PET-MAD-S 1.6 (machine-learned potential) run on W2SnTiS4Se4, two-dimensional structure finished: ΔE_mix vs. isostructural 2D TiWS2Se2 and 2D SnWS2Se2 = 13.56 meV/atom